{"formula": "gaseous Ti(CH3)3F", "xc": "ωB97X-D3(BJ)", "dipole moment [D]": 1.58}
{"formula": "amorphous In2O3", "case": "In atom (neighbours O at 2.05, 2.06, 2.19 and 2.48 Å; H at 1.82 Å; nearest metal In at 3.14 Å; 1.82 Å from the defect) at an O vacancy holding two H (charge +2; as one H on metal and a hydroxyl; the missing O was bonded to 4 In; nearest metals In at 2.0 Å, In at 2.3 Å, In at 2.4 Å, In at 2.9 Å and In at 4.0 Å)", "xc": "HSE06 ΔSCF on r2SCAN geometries", "remark": "not checked against measurements; a learned potential made the glass; without the cell's charged background, about 0.2 eV higher per unit of positive charge", "In 3d core-level binding energy shift relative to the In average in the defect-free film [eV]": 0.71}
{"formula": "monoclinic gallium oxide", "case": "substitutional gold impurity at the gallium site, on the Ga site with 6 O neighbours at a mean 2.00 Å, net spin 0 μB at charge 0 and 1 μB at charge -1", "xc": "DD-r2SCAN", "remark": "such values missed their lab check", "Franck–Condon relaxation energy in charge state 0 after a vertical transition from charge state -1 [eV]": 1.41, "electron–phonon coupling strength (Huang–Rhys factor) in charge state 0, from the geometry of charge state -1": 30, "ħω_eff, charge state q = 0, along the 0/-1 configuration coordinate [meV]": 42, "Franck–Condon relaxation energy in charge state -1 after a vertical transition from charge state 0 [eV]": 1.48, "electron–phonon coupling strength (Huang–Rhys factor) in charge state -1, from the geometry of charge state 0": 36, "ħω_eff, charge state q = -1, along the 0/-1 configuration coordinate [meV]": 36}
{"formula": "isolated slab with 8 metal-atom layers built from bulk P42/nmc HfO2 in the (112) orientation", "case": "indexed on a 3.6 × 3.6 × 5.2 Å cell, with 3 H2O taken up on each face per 36 Å² cell", "xc": "one-shot HSE06 on r2SCAN+rVV10 orbitals and geometries", "remark": "the same calculation in r2SCAN+rVV10 missed its lab check; the bare film is only metastable; it may have no barrier to the lower form; only metastable", "ΔE_ads per H2O vs. the bare slab (exothermic if negative) [eV]": -1.427}
{"formula": "α-quartz SiO2(0001) with 9.7 Q2 silanols (OH groups) per nm²", "case": "etch step (*O)2SiF2 + HF(g) → (*O)SiF3 + *OH (HF breaking the Si-O back bond, with a neighbouring group of the surface as the proton's relay), 1.44 nm² cell", "xc": "HSE06-D3(BJ)//r2SCAN+rVV10", "remark": "not checked against measurements", "adsorption energy of the reactant in the initial state, negative when bound [eV]": -0.62}
{"formula": "amorphous In-Ga-Zn oxide (In:Ga:Zn = 3:2:1)", "case": "O atom (bonded to 2 In and 1 Ga at 2.00 to 2.18 Å), defect-free, quenched sample 8", "xc": "r²SCAN", "remark": "such values missed their lab check; a learned potential made the glass", "¹⁷O NMR quadrupolar coupling parameter C_Q [MHz]": 4.93, "electric field gradient asymmetry parameter": 0.70}
{"formula": "amorphous indium-zinc oxide (1:2 In:Zn)", "case": "Zn atom (bonded to 4 O; 2.48 Å from the defect) at interstitial H (charge -1; as a hydroxyl; nearest metals Zn at 2.2 Å, Zn at 2.4 Å, Zn at 2.5 Å, Zn at 2.5 Å and Zn at 2.6 Å)", "xc": "LAK on r2SCAN geometries", "remark": "such values missed their lab check; a learned potential made the glass; it may ionize in a larger cell; metals trap two of the electrons, and in HSE06 such forms are almost never as stable as charge +1; includes a lasting rearrangement of the glass", "⁶⁷Zn quadrupole coupling constant (C_Q) [MHz]": -23.4}
{"formula": "clean Ru(0001) surface", "case": "Cl atom (in Cl4W; bonded to W, and to Ru of the surface; one of 3 alike) of reacted WCl6 (split into Cl4W (on Ru) and 2 × Cl (on Ru)), coverage 0.99 per nm²", "xc": "PBEsol ΔSCF on r2SCAN+rVV10 geometries", "remark": "not checked against measurements; other products may be lower", "BE(Cl 2p3/2) + Φ(adsorbate-free surface) − BE(Cl 2p3/2, Cl bonded to W in WCl6 gas) [eV]": -1.58}
{"formula": "reaction MoH(NH3)Cp2* → Mo(NH3)Cp2* + H* on Mo/N-terminated β-Mo2N(001)", "xc": "rev-vdW-DF2", "remark": "this method missed its lab check; an adsorbate's ring lies on the surface, and has nearly left its metal", "barrier height from the adsorbed reactant to the transition state [eV]": 0.21}
{"formula": "aqueous-phase scission of the germanium–silicon bond in Ge(OH)F2-SiH3 (a molecular model for SiGe) by the F⁻ ion", "case": "3 further explicit waters, etchant at 1 mol/L, associative path", "xc": "ωB97M-V/SMD//B3LYP-D4", "remark": "this method missed its lab check; the change with temperature is unreliable; ωB97M-V's barriers for Ge and SiGe are far above those from measured etch rates", "Δ‡G at 80 °C (greatest increase from the reactants or any preceding local minimum) [kJ/mol]": 163.0, "log10 of the reaction rate per bond in 1/s from the Eyring equation at 80 °C with 1 M etchant": -11.2}
{"formula": "the gas-phase ion-pair formation e⁻ + Ta(NEt)Br3 → Ta(NEt)Br2⁺ + Br⁻ + e⁻", "xc": "CCSD(T)//ωB97X-D3(BJ)", "remark": "not checked against measurements", "0 K thermochemical limit for the reaction [eV]": 8.58}
{"formula": "conversion of the ring species cyclo[C(O)CHCHCHCHCH]* to cyclo[CCHCHCHCHCH]* with release of O* onto Rh(100)", "xc": "harmonic transition-state theory on rev-vdW-DF2", "remark": "this method missed its lab check on barriers", "log10 k_fwd (s⁻¹) at 200 °C": -3.3, "log10 k_fwd (s⁻¹) at 300 °C": -0.4, "log10 k_fwd (s⁻¹) at 400 °C": 1.5, "log10 of the reverse rate coefficient in s⁻¹ per surface site at 300 °C, for unit coverages of the reacting species": 4.6}
{"formula": "an N vacancy near the interface of HfO2 on GaN(0001)", "case": "6.2 Å into the GaN from interface 2, the N face, (000-1), of GaN against HfO2, total charge +2, reaction: H in the N vacancy → the vacancy + H on a nearby anion", "xc": "r2SCAN + harmonic transition-state theory", "remark": "one path at one site in one model; an end point may not be fully relaxed; a higher saddle may be missing; only H's modes are counted; no tunnelling; not checked against measurements", "kf,H/kf,D at 125 °C": 1.2, "kf,H/kf,D at 400 °C": 1.3}
{"formula": "an O vacancy with added H near the interface of amorphous HfO2 on amorphous Al2O3", "case": "0.9 Å into the amorphous HfO2 from interface 1", "xc": "HSE06", "remark": "one site in one model; the defect moves or rebonds away from this site; a lower structure may be missing; the passivant doesn't stay bonded at the defect; includes a wider rearrangement of the stack; not checked against measurements", "reaction energy for defect passivation using H2 molecules as source or sink of atoms, Fermi level at the middle of the amorphous HfO2 band gap (exothermic negative) [eV]": -0.28}
{"formula": "hydrogen interstitial (H_i) in amorphous In-Sn oxide with In:Sn = 5:1", "xc": "HSE06 (relaxed in HSE06)", "remark": "a learned potential made the glass; probably too shallow; leaves out levels buried in the valence band", "σ(occupied KS H level) over sites, q = -1 [eV]": 0.21}
{"formula": "adsorbed OH splitting into H* and O* on the Al/Rh-terminated RhAl (110) facet precovered with 8.9 O per nm²", "case": "1.01 nm² cell", "xc": "harmonic transition-state theory on RPBE//rev-vdW-DF2", "remark": "the surface itself rearranges; the layer rearranges into a higher form than its reference, and a lower one may exist; the barrier may be too high, as the path starts above the reactants' lowest state; may include a further rebuilding of the surface", "log10 of the reverse rate coefficient in s⁻¹ per surface site at 300 °C, for unit coverages of the reacting species": 4.9}
{"formula": "RC for gas-phase oxidative addition of HF at Rh(Me-amd)(CO) (→ RhH(Me-amd)F(CO))", "case": "singlet; Me-amd: N,N'-dimethylacetamidinate", "xc": "PBE0-D3(BJ)//ωB97X-D3(BJ)", "remark": "not checked against measurements", "298 K enthalpy referenced to the isolated reactants [kJ/mol]": -41.4}
{"formula": "hydroxylated m-ZrO2(-111) with 4.5 bridging OH per nm²", "case": "reaction O-AlMe(OiPr)* + H2O → O-Al(OH)(OiPr)* + CH4 (co-reactant's ligand exchange; following O-H* + AlMe2(OiPr) → O-AlMe(OiPr)* + CH4; the grafted Al is bonded to two O of the surface), 1.33 nm² cell", "xc": "transition-state theory on RPBE//r2SCAN+rVV10", "remark": "r2SCAN+rVV10 missed its lab check on barriers; a higher saddle may lie on the way; the barrier may be largely the molecule's release from another site", "base-10 logarithm of the forward reaction rate (s⁻¹ per vacant site) for the gaseous reactant at 1 Torr and 300 °C": -6.0, "base-10 logarithm of the forward reaction rate (s⁻¹ per vacant site) for the gaseous reactant at 1 Torr and 400 °C": -4.9, "decadic logarithm of the unimolecular rate constant (s⁻¹) for reaction of the adsorbed complex at 100 °C": -6.7, "decadic logarithm of the unimolecular rate constant (s⁻¹) for reaction of the adsorbed complex at 200 °C": -2.6, "decadic logarithm of the unimolecular rate constant (s⁻¹) for reaction of the adsorbed complex at 300 °C": 0.0, "decadic logarithm of the unimolecular rate constant (s⁻¹) for reaction of the adsorbed complex at 400 °C": 1.9}
{"formula": "the gas-phase ligand exchange Ta((CH3)3CN)(N(CH3)2)3 + BCl3 → Ta((CH3)3CN)(N(CH3)2)2Cl + BCl2N(CH3)2", "xc": "PW6B95-D3(BJ)//ωB97X-D3(BJ)", "remark": "not checked against measurements", "enthalpy change of the reaction at 298 K [kJ/mol]": -160.6}
{"formula": "gas-phase dissociation Y(NH2)(OiPr)2⁻ → Y(OiPr)2 + NH2⁻", "xc": "ωB97M-V//ωB97X-D3(BJ)", "remark": "not checked against measurements", "E_diss at 0 K [eV]": 3.73}
{"formula": "BN", "sg": "F-43m", "case": "Be on B's site next to Si on B's site, charge 0, Cs symmetry, atom: the defect's Si, with 4 N as neighbours", "xc": "r²SCAN", "single-atom spring constant k_max along the stiffest direction with all other atoms clamped [eV/Å²]": 53.6, "second-largest eigenvalue of the single-atom Hessian (all other atoms frozen) [eV/Å²]": 47.8, "minimum principal value of the onsite force-constant tensor Φii (all other atoms clamped) [eV/Å²]": 45.4}
{"formula": "rock-salt MgO with 8 Be for Mg in 16 formula units", "case": "lowest arrangement found, stress-free, space group I41/a, pseudocubic axes a ≤ b ≤ c", "xc": "PBEsol on r2SCAN+rVV10 geometries", "remark": "this method missed its lab check; the rock-salt cell is probably only metastable; the rock-salt cell is far from its ideal form", "a-axis high-frequency permittivity ε∞": 3.01, "high-frequency dielectric constant along b": 2.99, "high-frequency dielectric constant along c": 2.99}
{"formula": "an O vacancy with added N near the interface of amorphous HfO2 on amorphous InGaZn4O7", "case": "1.0 Å into the amorphous HfO2 from interface 1", "xc": "TASK", "remark": "one site in one model; shallow levels aren't counted; includes a wider rearrangement of the stack; a more oxidized form may be more stable", "equilibrium charge state for EF = E_VBM of a-InGaZn4O7 [e]": 5}
{"formula": "diamond-cubic germanium", "sg": "#227", "case": "substitutional niobium impurity", "xc": "r²SCAN", "remark": "the spin is unsure", "μ_Nb in the PAW sphere at defect charge state q = 0 [μ_B]": 0.70, "μ_Nb in the PAW sphere at defect charge state q = -1 [μ_B]": 1.24}
{"formula": "fluorite calcium fluoride", "case": "hydrogen-yttrium pair (H_i–Y_Ca), charge 0", "xc": "r²SCAN", "F Bader charge averaged over 4 atoms located 2.0 Å from the center of the defect [e]": -0.84, "Ca Bader charge averaged over 2 atoms located 3.0 Å from the center of the defect [e]": 1.69, "F Bader charge averaged over 4 atoms located 3.2 Å from the center of the defect [e]": -0.84, "F Bader charge averaged over 4 atoms located 3.4 Å from the center of the defect [e]": -0.84}
{"formula": "trimethylindium on clean Cu(110)", "case": "coverage 0.93 per nm², reacted: split into InCH3 (on Cu) and 2 × CH3 (on Cu), 2 In-C bonds opened", "xc": "vdW-DF2", "remark": "the same calculation in r2SCAN+rVV10 missed its lab check", "reactive adsorption energy from the gas (negative if exothermic) [eV]": -1.21}
{"formula": "amorphous InGaZnO4 (cooled at 3 K/ps)", "case": "O atom (neighbours Zn at 1.99 Å (which has 4 O), In at 2.04 Å (4 O), In at 2.10 Å (5 O); 2.31 Å from the defect) at an O vacancy (charge +2; the missing O was bonded to 2 In, 1 Ga and 1 Zn; nearest metals In at 2.3 Å, Zn at 2.4 Å, In at 2.4 Å, Ga at 2.7 Å and Zn at 3.2 Å), 1 eV broadening, energy scale calibrated to ZnO's measured peak", "xc": "r2SCAN with a full core hole", "remark": "such values missed their lab check; a learned potential made the glass", "rising-edge energy at 0.25 Mb in the O K-edge absorption spectrum [eV]": 530.44, "E_centroid (O K-edge XAS, 528–548 eV) [eV]": 538.07, "E_peak (O K-edge XAS, peak 1 of 5) [eV]": 530.7, "E_peak (O K-edge XAS, 2nd of 5 peaks) [eV]": 532.6, "position of the 3rd of 5 oxygen K-edge X-ray absorption peaks [eV]": 535.2, "O K-edge XAS peak position (4th of 5 peaks) [eV]": 540.7}
{"formula": "Si2H6(a) → SiH3SiH2(a) + H(a) on Si-terminated t-WSi2(112) predosed to a coverage of 8.0 Cl atoms/nm²", "case": "1.24 nm² cell", "xc": "harmonic transition-state theory on optB88-vdW//rev-vdW-DF2", "remark": "the same calculation in rev-vdW-DF2 missed its lab check on clean surfaces' barriers; the surface itself rearranges; the layer has a lower arrangement that the search missed; the saddle has no imaginary mode on a rigid slab; may include a further rebuilding of the surface", "log10 k_fwd (s⁻¹) at 200 °C": 1.1, "log10 k_fwd (s⁻¹) at 300 °C": 2.7, "log10 k_fwd (s⁻¹) at 400 °C": 3.8}
{"formula": "aqueous cleavage of the Si-H bond of SiH-H at an edge of a ten-atom, H-capped silicon cage mimicking a (100) face, by NH2O⁻", "case": "3 further explicit waters, etchant at 1 mol/L, associative path", "xc": "ωB97M-V/C-PCM//B3LYP-D4", "remark": "this method missed its lab check; the change with temperature is unreliable", "log10 of the reaction rate per bond in 1/s from the Eyring equation at 80 °C with 1 M etchant": 1.5}
{"formula": "3/4-ML Cl-covered GaN(0001) (ML = one Cl per top Ga)", "case": "etch step *GaCl + *N + HF(g) + HF(g) → *GaCl-F + *N-H + HF(g), where F is shared with Ga and Ga (HF splitting its H-F bond over GaCl and N, with a second HF as the proton's relay), at a site where one N atom starts bonded to Ga at 1.93, Ga at 1.94, Ga at 1.95, Ga at 1.98 Å, 1.05 nm² cell", "xc": "r2SCAN+rVV10", "remark": "other bonds change too; the polar slab has an unscreened field; the saddle covers only a later part of the step", "zero-point vibrational energy correction to the barrier from the adsorbed state [eV]": -0.04, "ZPVE correction to the saddle-point energy relative to isolated reactants [eV]": 0.04}
{"formula": "Au segregated at the Σ5 (310)[001] symmetric tilt grain boundary in bcc Mo", "case": "one solute atom per 0.78 nm²", "xc": "r²SCAN", "remark": "this method missed its lab check", "min E_seg vs. substitutional solute in bulk Mo (E_seg < 0: segregation favored) [eV]": -0.91}
{"formula": "the reactant complex of the gas-phase ligand exchange ScBr3 + SiCl(CH3)3 → ScBr2Cl + SiBr(CH3)3", "case": "singlet", "xc": "r2SCAN-D4//ωB97X-D3(BJ)", "remark": "not checked against measurements", "298 K enthalpy referenced to the isolated reactants [kJ/mol]": -94.9}